Calculated properties

| Crystal | Symmetry | Case | Functional | Atomic volume [Å^3/atom] |
|---|---|---|---|---|
| ThMn2 | P63/mmc | no spin | PBEsol | 16 |